Calculated properties

1. MoRuNiAl [F-43m], keeping the TiRuNiAl lattice: DFT (PBEsol) lowest optical phonon frequency at Γ (imaginary shown as negative) 128.8 cm-1